compound & space group & system & functional & remark & result \\
\hline
2H-molybdenum ditelluride & - & H in an interstitial position (H$_\text{i}$) & DD-RSH-CAM & - & nearest-neighbour H–Mo distance, charge state +1 1.99 Å; nearest-neighbour H–Mo distance, charge state 0 1.88 Å \\
bare Rh(111) slab & - & surface Rh atom (bonded to 9 Rh, and to C of the adsorbate; level with the adsorbate-free surface's top heavy atom) beside intact adsorbed RuCp2, coverage 1.01 per nm² & PBEsol ΔSCF on r2SCAN+rVV10 geometries & its lab check passed, but had no case like this; partly dissociated, with a bond stretched by over 18%; at best metastable, as a reacted form is lower & BE(Rh 3d5/2) relative to the Fermi edge with single-line experimental calibration 307.02 eV; Rh 3d5/2 BE shift from the substrate signal -0.20 eV \\
bare tetragonal SrTiO3(001), SrO-ended & - & ordered monolayer of the sulfonic acid C12H26O3S (R-SO3H → RSO3* + H*, R = dodecyl, H* on a surface anion) & optB88-vdW on rev-vdW-DF2 geometries & this kind of calculation missed its lab check & packing density with the lowest energy per molecule among 2.2, 3.3 and 4.95 3.30 molecules/nm² \\
single Co adatom at a type-A step edge (square microfacet) of Os(0001) & - & - & GGA-PBEsol & the same calculation in r2SCAN+rVV10 missed its lab check on barriers & energy barrier for adatom hops across the upper terrace 0.449 eV; energy barrier for hops parallel to the step, at its lower edge 1.156 eV; step-down diffusion barrier via the hopping mechanism, relative to the upper-edge site 0.697 eV; Ehrlich-Schwoebel (ES) barrier, hopping mechanism, as descent saddle minus terrace saddle 0.192 eV \\
the reaction CH3CH2OH* → CH2CH2OH* + H* on Ir(111) precovered with 1.9 hfac per nm² & - & 1.61 nm² cell, hfac: hexafluoroacetylacetonate & rev-vdW-DF2 & - & TS C···H distance (bond cleavage) 1.51 Å; magnitude of the imaginary vibrational wavenumber at the saddle point, slab kept rigid 798 1/cm; Q$_{ads}$^TS (Bader, net) 0.24 e; ZPE correction to the forward barrier -0.13 eV \\
bare Cu(111) slab & - & C atom (bonded to 3 H and C; one of 4 alike) of intact adsorbed Zr(NEtMe)4, coverage 0.67 per nm² & r2SCAN ΔSCF on r2SCAN+rVV10 geometries & not checked against measurements; the hole is probably overscreened in this small cell; a charge-transfer final state, so the main line may lie higher & core-level C 1s binding-energy shift (relative to C bonded to 3 H and C in gaseous Zr(NEtMe)4, after adding the adsorbate-free surface's work function) 0.47 eV; final-state (screening) part of the C 1s shift (relative to C bonded to 3 H and C in gaseous Zr(NEtMe)4, after adding the adsorbate-free surface's work function) -0.89 eV \\
P21/c monoclinic phase of ZrO$_2$ with Ba dopants on 3.12% of cation sites and W co-dopants on 3.12% & - & stress-free, one quasi-random Zr30BaWO64 cell & HSE06 hybrid DFT & not checked against measurements & direction-averaged optical permittivity 4.55 \\
gaseous SiF2(NEt2) & - & name: (diethylamido)difluorosilicon & binary-encounter-Bethe (BEB) theory on G0W0 levels//ωB97X-D3(BJ) & not checked against measurements & total EI cross section (70 eV) 18.2 Å²; total EI cross section (100 eV) 18.1 Å²; total EI cross section (200 eV) 14.9 Å²; total EI cross section (500 eV) 8.99 Å²; total EI cross section (1000 eV) 5.51 Å² \\
aqueous InCl$_2$(H$_2$O)-OIn(OH)$_2$(H$_2$O) + H$_2$O$_2$ reaction (In–O cleaved, etchant O–O bond preserved, In$_2$O$_3$ cluster model) & - & 3 further explicit waters, etchant at 1 mol/L, a path on which the metal first binds the new group & LC-ωPBE-D3(BJ)/SMD//B3LYP-D4 & this method missed its lab check; the metal has fewer neighbors than in many solids, so may react far more easily than its film; the metal may hold too few waters; ωB97M-V's barriers on metals are below measured ones; forms with a further bridge, which can be much lower, were left out & ΔG‡ at 25 °C (maximum rise in G from the reactants or any prior minimum) 35.9 kJ/mol; log10 of the pseudo-first-order Eyring rate constant per bond in s⁻¹ at 25 °C and 1 mol/L etchant 6.5 \\
bare Pt(111) slab & - & Si atom (in Cl2Si; bonded to 2 Cl, and to 2 Pt of the surface) of reacted SiH2Cl2 (split into Cl2Si (on Pt) and 2 × H (on Pt)), coverage 0.94 per nm² & r2SCAN on r2SCAN+rVV10 geometries & other products may be lower & ground-state partial charge on Si from Bader analysis 2.41 e; Bader charge on core-ionised Si, counting the hole's positive charge 1.34 e; Bader electron gain ΔN of the adsorbate in response to core ionization (overestimates the transferred charge) 1.62 \\
6-cation-layer CeO$_2$(100) slab (fluorite, Fm-3m) in vacuum & - & with 1 × (O added as a peroxide) on each face per 29 Å² cell & one-shot HSE06 on r2SCAN+rVV10 orbitals and geometries & not checked against measurements; one-shot gaps come out too wide in this compound; the k-mesh can miss a band edge & EA (bulk band edge, mean of both faces) 3.98 eV \\
α-alumina & - & Ag substitutional on Al (Ag$_\text{Al}$), charge +1, spin 1/2, about C1 symmetry, nucleus: O with 3 Al at 1.86 to 1.99 Å and 1 Ag at 1.96 Å, 1.96 Å from the atom with the most spin & HSE06 hybrid DFT & - & ¹⁷O A$_{iso}$ -9.80 MHz; ¹⁷O dipolar hyperfine coupling T (A∥ = a$_{iso}$ + 2T) -4.81 MHz; e²qQ/h for ¹⁷O -7.76 MHz; EFG asymmetry parameter η 0.41; Voronoi spin population of the atom 0.022 electrons; integrated s spin density inside the atomic PAW sphere 0.001 electrons \\
cubic scandium oxide & - & Ag in an interstitial position (Ag$_\text{i}$) & r2SCAN with HSE06 band edges & a further charge may be stable; a lower state may be missing & max. stable charge state q 3 e \\
m-hafnium oxide & - & Sc substitutional on Hf adjacent to a Ta substitutional on Hf (Sc$_\text{Hf}$–Ta$_\text{Hf}$), charge -1, spin 1/2, about C1 symmetry, nucleus: Sc with 7 O at 2.06 to 2.34 Å, part of the defect, 3.25 Å from the atom with the most spin & DD-PBE0 on HSE06 geometries & - & Voronoi spin population of the atom 0.002 electrons \\
bare W(110) slab & - & O atom (in C5H7CuO2; bonded to C and Cu, and to W of the surface) of the adsorbed product of the step Cu(acac)2 → Cu(acac)* + acac*, coverage 0.88 per nm² & RPBE ΔSCF on r2SCAN+rVV10 geometries & its lab check passed, but had no case like this; the product may have lower forms & BE(O 1s) relative to the Fermi edge with single-line experimental calibration 530.84 eV \\
monoclinic ZrO2 & P21/c & Sc on Zr's site, net spin 1 μB at charge 0 and 0 μB at charge -1 & r2SCAN meta-GGA & the same atoms are lower as another defect; depends on the cell's size; such energies were too low in their lab check & photon energy of vertical emission on electron capture at charge 0, if radiative 3.75 eV \\
CH$_3$OH* → CH$_3$O* + H* step on the (10$\bar{1}$5) facet of Ru precovered with 0.6 p-cymene per nm² & - & 1.69 nm² cell, cymene: p-cymene & RPBE//rev-vdW-DF2 & the search may have missed a lower arrangement of the layer; the clean surface's cell may differ in width & TS energy shift, covered minus clean surface, gas-referenced 0.30 eV \\
rhodium silicide (RhSi) & Pnma, #62 & Ge substitutional on Si (Ge$_\text{Si}$) & r2SCAN meta-GGA & not checked against measurements & solution energy of Ge relative to bulk Ge and bulk Si 0.65 eV \\
amorphous In-Ga-Zn oxide (In:Ga:Zn = 2:1:3) & - & O atom (neighbours Zn at 1.93 Å (which has 3 O), Zn at 1.99 Å (4 O), Zn at 2.03 Å (4 O), Zn at 2.04 Å (4 O)), defect-free, quenched sample 7, 1 eV broadening, energy scale calibrated to ZnO's measured peak & r2SCAN with a full core hole & not checked against measurements; a learned potential made the glass & O K-edge absorption cross section at the 1st of 3 peaks 1.18 Mb; peak absorption cross section at the oxygen K edge (2nd peak out of 3) 0.84 Mb; O K-edge XANES intensity at the top of peak 3 of 3 (as a cross section) 0.50 Mb \\
amorphous multicomponent oxide with In, Ga and Zn cations in a mole ratio of 3:1:1 & - & O atom (bonded to 4 In; 3.83 Å from the defect) at an O vacancy holding one H (charge +1; as H on metal; the missing O was bonded to 3 In and 1 Zn; nearest metals In at 2.1 Å, In at 2.2 Å, Zn at 2.2 Å, In at 2.4 Å and Ga at 2.9 Å) & HSE06 on r2SCAN geometries & such values missed their lab check; a learned potential made the glass & oxygen-17 quadrupolar coupling C_Q 1.44 MHz \\
silicon carbide (SiC) & F$\bar{4}$3m, #216 & O_C at the perfect screw dislocation, Burgers vector 1/2⟨110⟩, line along ⟨110⟩, core structure: glide set, reconstructed with a double period, one defect per 12.3 Å of line & HSE06 on r2SCAN geometries & the same calculation in r2SCAN missed its lab check in Si & binding energy to the dislocation (positive = attractive) at a Fermi level 0.49 eV above the VBM 1.87 eV; binding energy to the dislocation (positive = attractive) at a Fermi level 2.23 eV above the VBM 3.23 eV \\
reaction Mo(PhEt)2* → Mo(cyclo[C(CHCH3)CHCHCHCHCH])(PhEt)* + H* on Mo(321) & - & PhEt: ethylbenzene & optB88-vdW//rev-vdW-DF2 & the same calculation in rev-vdW-DF2 missed its lab check; an adsorbate's ring lies on the surface, and has nearly left its metal & activation barrier relative to the adsorbed reactant 0.51 eV \\
interstitial H near the interface of orthorhombic HfO2(100) on amorphous SiO2 & - & 2.8 Å into the amorphous SiO2 from interface 2, bonded to 1 O at charge +1, bonded to 1 Hf + 1 Si at charge -1 & HSE06 hybrid DFT & one site in one model & total spin magnetization in charge state 0 1 μB; intrinsic atomic orbital (IAO) partial charge of H in charge state 0 0.01 e; Hirshfeld spin moment of the H atom carrying the most spin, charge state 0 0.90 μB \\
wurtzite-phase ZnO (0001) layer between two grounded N-terminated VN (111) contacts & - & 8 cation planes thick, rock-salt VN strained to fit the film, abrupt single-domain model & RPBE on r2SCAN+rVV10 geometries & the same calculation in HSE06 missed its lab check; an electrode reconstructed; a band edge is near the Fermi level in r2SCAN+rVV10, so carriers may spill into the film & electron injection barrier at the electrode from which the polarization points away 0.88 eV; Φ$_n$ (P pointing toward the interface) 0.18 eV; p-type Schottky barrier with polarisation pointing away from the interface 0.04 eV; E$_F$ − E$_V$ at the interface that the polarisation points towards 0.74 eV \\
zinc blende BeO & - & stress-free & r2SCAN+rVV10 & not checked against measurements & energy relative to the wurtzite phase 13.6 meV per formula unit \\
amorphous GaZnO_x (Ga/Zn = 1/5) & - & Zn atom (with a share of the trapped electrons; neighbours O at 1.94, 1.98 and 2.46 Å; nearest metal Ga at 2.42 Å; 1.51 Å from the defect) at an O vacancy with one H 2.8 Å away (charge -1; as H on metal; the missing O was bonded to 1 Ga and 2 Zn; the metals nearest to the vacant site are Zn at 1.5 Å, Ga at 1.6 Å, Zn at 1.9 Å, Zn at 3.2 Å and Zn at 3.5 Å) & HSE06 ΔSCF on r2SCAN geometries & not checked against measurements; a learned potential made the glass; metals trap two of the electrons, and in HSE06 such forms are almost never as stable as charge +1; without the cell's charged background, about 0.2 eV higher per unit of positive charge & Zn 2p core-level shift (CLS) from the mean Zn binding energy in the pristine film 0.22 eV \\
GaN & P63mc & cleavage through a sheet of interstitial H in the (10-10) plane, wurtzite structure, 6.04 H per nm² or 1 per primitive cell of the plane, neutral cell, cut between atomic planes 1.84 Å apart, with Ga and N outermost on both sides, with H on the relaxed surface after cleaving & r2SCAN meta-GGA & the guests shear the closed cell, which makes the changes in the works too low & electron work function (of the face with H) 3.88 eV \\
Mo3Si & Pm-3n & P trapped at a vacancy of Si & RPBE on rescaled r2SCAN geometries & not checked against measurements & base-10 logarithm of the number of vacancies per host atom needed to bind half of the phosphorus atoms at 100 °C -106.6; base-10 logarithm of the number of vacancies per host atom needed to bind half of the phosphorus atoms at 400 °C -58.9; base-10 logarithm of the number of vacancies per host atom needed to bind half of the phosphorus atoms at 800 °C -36.9 \\
amorphous multicomponent oxide with In, Ga and Zn cations in a mole ratio of 1:3:6 & - & Ga atom (bonded to 4 O at 1.82 to 1.87 Å) (the higher in coupling of 2 such), defect-free, quenched sample 8 & r2SCAN meta-GGA & such values missed their lab check; a learned potential made the glass & ⁷¹Ga C_Q 11.8 MHz; EFG asymmetry parameter η 0.52 \\
O interstitial in amorphous InGaZnO$_4$ & - & at a site where it rests at charge 0 as a peroxide ion, with O bonded to Ga at 1.86 Å, Ga at 2.25 Å, and O bonded to Zn at 1.92 Å & r2SCAN meta-GGA & a learned potential made the glass; not checked against measurements, and a related check on crystals missed; a single hole may be bound too weakly; one site in one model; includes a lasting rearrangement of the glass & effective correlation energy U 0.27 eV \\
(10$\bar{1}$0) face of β-Si$_3$N$_4$, initially adsorbate-free, following HBr uptake of 3.0 molecules/nm² & - & 1.32 nm² cell & r2SCAN+rVV10 & a rebuilt layer, which a real surface needn't reach; from a provisional projection & ICOHP_avg,before of retained N–Si back bonds for surface N that ends up bonded to 1 added H -10.63 eV; bond-averaged ICOHP for intact back bonds from surface N with 1 added H to neighboring Si, after modification -8.54 eV \\
aqueous-phase [Y(C$_2$H$_6$O$_7$P$_2$)(H$_2$O)$_7$]+ & - & capped square antiprismatic, singlet, ligand bound by 2 phosphoryl O, protonated at alcohol O and phosphoryl O ×2; ligand, in any protonation state: 1-hydroxyethane-1,1-diphosphonate & ωB97M-V/SMD//B3LYP-D4 with no outer waters & - & lowest Wiberg bond order from Y to the ligand's phosphoryl O 0.37; WBI_max(Y–O_P), ligand phosphoryl O 0.43; lowest Y–OH2 Wiberg bond index 0.22; largest Wiberg index between yttrium and any aqua ligand 0.29 \\